First-principles data

We ran DFT (r2SCAN) on Pb<sub>2</sub>PO<sub>4</sub>Cl in P2<sub>1</sub>/c, No. 14 and found that its net spin moment is 0.00 μB per atom.

When Ga<sub>2</sub>Ti<sub>3</sub>B<sub>4</sub> in P-6m2, No. 187 is calculated with DFT (r2SCAN), the net spin moment is 0.00 μB per atom.

When TaK<sub>3</sub>Te<sub>4</sub> in Pnma, No. 62 is calculated with r2SCAN+rVV10, the net spin moment is 0.00 μB per atom.

We ran DFT (r2SCAN) on TmRh2Ge2 in I4/mmm (remark: 4f moments left out) and found that its net spin moment is 0.00 μB per atom.

When SnIn<sub>4</sub>Se<sub>3</sub>S in Pa-3, No. 205 is calculated with r2SCAN+rVV10, the net spin moment is 0.00 μB per atom.

We ran DFT (PBEsol) on Ni3As2 in Pnma and found that its net spin moment is 0.00 μB per atom.

We ran DFT (r2SCAN) on Au<sub>10</sub>MgRb<sub>3</sub> in P2/m, No. 10 and found that its net spin moment is 0.00 μB per atom.

When AlLaN in P4/nmm, No. 129 is calculated with r2SCAN+rVV10, the net spin moment is 0.00 μB per atom.

We ran r2SCAN+rVV10 on In2(CN2)3 in P321 and found that its net spin moment is 0.00 μB per atom.

When V<sub>4</sub>Sc<sub>10</sub>O<sub>25</sub> in I-4, No. 82 is calculated with r2SCAN+U, the net spin moment is 0.00 μB per atom.

When ReMo<sub>2</sub>Ca<sub>2</sub>RbO<sub>12</sub> in P2/c, No. 13 is calculated with DFT (r2SCAN), the net spin moment is 0.00 μB per atom.

When Ba2La2GeS3 in Pmma is calculated with DFT (PBEsol), the net spin moment is 0.00 μB per atom.

When RuY<sub>3</sub>Te<sub>2</sub> in C2/m, No. 12 is calculated with DFT (r2SCAN), the net spin moment is 0.00 μB per atom.

When Sc<sub>4</sub>RbS<sub>6</sub> in C2/m, No. 12 is calculated with DFT (r2SCAN), the net spin moment is 0.00 μB per atom.

When AgBa<sub>4</sub>AsSe<sub>2</sub> in P4/mmm, No. 123 is calculated with r2SCAN+rVV10, the net spin moment is 0.00 μB per atom.

We ran DFT (r2SCAN) on Zr5BSb3 in P63/mcm and found that its net spin moment is 0.00 μB per atom.